Computed values

At the r2SCAN level, a neutral As vacancy in Ti3AsN (Cmcm) (30-atom cell) shows a density of states within about 0.4 eV of the Fermi energy of 0.558 states/eV per atom. At the r²SCAN+D3(BJ) level, a Hf dopant on a Ti site (site 1 of 2) in hexagonal AlC2SiTi4 (P-6m2) (1-in-16 replacement) shows a density of states within about 0.4 eV of the Fermi energy of 0.373 states/eV per atom. At the r²SCAN+SOC level, a Bi dopant on a Si site (next to 4 Hf, 4 Nb and 1 Zr) in tetragonal HfNb2Si2Zr (I4mm) (1-in-10 replacement) shows a density of states within about 0.4 eV of the Fermi energy of 0.436 states/eV per atom. According to PBEsol, Zr substituting for Ti in TiIrRhGa (I-4m2) (1 in 8) has a density of states within about 0.4 eV of the Fermi energy of 0.295 states/eV per atom. According to PBEsol, cubic MgNi4Ti (F-43m) has a density of states within about 0.4 eV of the Fermi energy of 0.836 states/eV per atom. According to HSEsol, In substituting for Sn in Ag6SnSb (P4/mmm) (1 in 4) has a density of states within about 0.4 eV of the Fermi energy of 0.249 states/eV per atom. At the r2SCAN level, a neutral S vacancy (site 1 of 2) in Sc4AsS3 (I4/mmm) (32-atom cell) shows a density of states within about 0.4 eV of the Fermi energy of 0.496 states/eV per atom. According to HSE12, a neutral N monovacancy (site 6 of 6) in trigonal Mo2N6TaW3 (P3m1) (supercell size: 48 atoms) has a density of states within about 0.4 eV of the Fermi energy of 0.419 states/eV per atom. At the HSE12 level, a neutral H interstitial in LaFeAl11 (P-1) (26-atom cell) shows a density of states within about 0.4 eV of the Fermi energy of 0.322 states/eV per atom. According to PBEsol+SOC, L12 Al3Ti has a density of states within about 0.4 eV of the Fermi energy of 0.558 states/eV per atom. According to HSE06, an Ag dopant on a Cu site in orthorhombic Al4Cu2Rh (Cmmm) (1-in-8 replacement) has a density of states within about 0.4 eV of the Fermi energy of 0.187 states/eV per atom. According to r²SCAN+SOC, orthorhombic Ge3La2Rh4Zn (C222) has a density of states within about 0.4 eV of the Fermi energy of 0.578 states/eV per atom. According to r²SCAN+SOC, a Hf dopant on a Pt site (site 1 of 2) in D024 Pt3Ti (1-in-24 replacement) has a density of states within about 0.4 eV of the Fermi energy of 0.540 states/eV per atom. According to mBEEF, TiAlMo12 (P2/m) has a density of states within about 0.4 eV of the Fermi energy of 0.607 states/eV per atom. According to SG4, a neutral La monovacancy in tetragonal B2LaNRh2 (I4/mmm) (supercell size: 30 atoms) has a density of states within about 0.4 eV of the Fermi energy of 0.239 states/eV per atom. At the PBEsol level, a Ga dopant on an Al site (8-fold site) in rhombohedral Al4Ir2RhTi (R-3m) (1-in-16 replacement) (remark: not the ground state; doubtful) shows a density of states within about 0.4 eV of the Fermi energy of 0.604 states/eV per atom, a near-EF spin polarization of 12.43 %, a total spin magnetic moment of the cell of 2.629 Bohr magnetons and a largest local magnetic moment (spin contribution) of 0.814 Bohr magnetons. At the PBEsol level, a Ca dopant on a Sr site in orthorhombic AuGe3Sr2Zn4 (C222) (1-in-6 replacement) shows a density of states within about 0.4 eV of the Fermi energy of 0.284 states/eV per atom. At the SCAN level, monoclinic MoSb3W (Cm) shows a density of states within about 0.4 eV of the Fermi energy of 0.451 states/eV per atom. According to HSE06, a N dopant on a S site (next to 2 Mo and 1 Ta) in a sheet of MoS2Se2Ta (1-in-12 replacement) has a density of states within about 0.4 eV of the Fermi energy of 0.230 states/eV per atom. At the r²SCAN+SOC level, a Ca dopant on a La site (14-fold site) in hexagonal AgLa5Pb3 (P6_3/mcm) (1-in-20 replacement) shows a density of states within about 0.4 eV of the Fermi energy of 0.885 states/eV per atom. According to HSE06, neutral Ge on the Cu site (site 3 of 4) in tetragonal Cu9GeZn2 (P4/mmm) (supercell size: 48 atoms) has a density of states within about 0.4 eV of the Fermi energy of 0.215 states/eV per atom. At the PBEsol level, a La dopant on an Y site in rhombohedral CuSeY2 (R-3m) (1-in-14 replacement) shows a density of states within about 0.4 eV of the Fermi energy of 0.736 states/eV per atom. At the HSE06 level, a Ta dopant on a Nb site (5-fold site) in orthorhombic BaNb4O6 (Cmmm) (1-in-12 replacement) shows a density of states within about 0.4 eV of the Fermi energy of 0.159 states/eV per atom. At the PBEsol level, a neutral Nb monovacancy in orthorhombic Co5MoNbW (Amm2) (supercell size: 32 atoms) shows a density of states within about 0.4 eV of the Fermi energy of 1.188 states/eV per atom, a near-EF spin polarization of 0.68 % and a total spin magnetic moment of the cell of 0.309 Bohr magnetons. At the PBEsol level, cubic IrPdSi (F-43m) shows a density of states within about 0.4 eV of the Fermi energy of 0.371 states/eV per atom. At the SCAN level, orthorhombic PdV5 (Cmmm) shows a density of states within about 0.4 eV of the Fermi energy of 0.978 states/eV per atom. At the BLYP level, CaV3Sb4 (Fmmm) shows a density of states within about 0.4 eV of the Fermi energy of 0.834 states/eV per atom. At the MS-PBEl level, tetragonal AlFe5Ga2 (I4/mmm) shows a density of states within about 0.4 eV of the Fermi energy of 0.821 states/eV per atom, a near-EF spin polarization of -36.11 % and a largest local magnetic moment (spin contribution) of 2.496 Bohr magnetons. At the LDA level, a Zr dopant on a Cr site in AlB2-type B2Cr (1-in-8 replacement) shows a density of states within about 0.4 eV of the Fermi energy of 0.645 states/eV per atom, a near-EF spin polarization of 36.04 %, a total spin magnetic moment of the cell of 8.462 Bohr magnetons and a largest local magnetic moment (spin contribution) of 1.269 Bohr magnetons. At the PBEsol+D3(BJ) level, NiAs-type AlP (P6_3/mmc) shows a density of states within about 0.4 eV of the Fermi energy of 0.185 states/eV per atom. At the r2SCAN level, a Nb dopant on a vanadium site in tetragonal GeSiTi2V2 (P4mm) (1-in-8 replacement) shows a density of states within about 0.4 eV of the Fermi energy of 0.553 states/eV per atom. According to r2SCAN, tetragonal CaGa2GePd (I4mm) has a density of states within about 0.4 eV of the Fermi energy of 0.291 states/eV per atom.